At the PBEsol on HSE06 geometries level, a pair made of an aluminum-for-hafnium substitution and a silicon-for-hafnium substitution in o-HfO2 (space group Pca2_1, #29) (charge 0, spin 1/2, about C1 symmetry, nucleus: Hf with 7 O at 2.05 to 2.41 Å, 2.41 Å from the atom with the most spin) (remark: a lower, rearranged state exists; the electron may be partly the host's own; the isotropic part lacks core polarization) shows an isotropic ¹⁷⁷Hf hyperfine coupling a of -8.34 MHz and an axial ¹⁷⁷Hf hyperfine coupling b (A∥ = a + 2b) of -0.40 MHz.